We ran RPBE on cubic GaSb in F$\bar{4}$3m, cubic (under negative hydrostatic pressure) (remark: not checked against measurements) and found that its theoretical strength in hydrostatic tension at the first true-stress peak is 5.94 GPa and its mean linear engineering strain at peak stress is 14 %.